First-principles data

[r2SCAN ΔSCF on r2SCAN+rVV10 geometries] Si(100)-(2×1) with two H atoms per dimer, one at each end, surface Si atom (bonded to 3 Si, and to Mo of the adsorbate; 0.1 Å below the adsorbate-free surface's top heavy atom) beside the adsorbed product of the step Si-H* + MoO2Cl2 → Si-MoO2Cl* + HCl, coverage 0.85 per nm² (remark: its lab check passed, but had no case like this; the product may have lower forms): Si 2p3/2 core ionization energy (relative to the vacuum level of the surface with no adsorbate, calibrated using one experimental peak) = 103.92 eV, Si 2p3/2 binding energy shift relative to the substrate peak = 0.07 eV, Si 2p3/2 CLS in the initial-state approximation, relative to the substrate peak = 0.01 eV, final-state contribution to the Si 2p3/2 core-level shift relative to the substrate peak = 0.06 eV
[r2SCAN ΔSCF on r2SCAN+rVV10 geometries] α-cristobalite SiO2(101) with 4.9 Si-CH3 per nm², surface Si atom (bonded to 4 O; 2.8 Å below the surface's top heavy atom; one of 4 alike) (remark: its lab check passed, but had no case like this): Si 2p3/2 core-electron binding energy (CEBE) relative to vacuum after calibration to a single measured line = 107.51 eV